Calculated properties

Compound & System & Functional & Remark & Polarization switching barrier [meV per 4-atom cell] \\
\hline
2D GeSe (monolayer, SnS prototype) & at -2% strain along the zigzag axis with the other axis held, uniform polarization reversal at fixed lattice & PBEsol & not checked against measurements & 28.06 \\
SnS-type monolayer SnS & ε_biaxial = +2%, homogeneous +P to −P switching, clamped cell & r2SCAN+rVV10 & not checked against measurements & 126.82 \\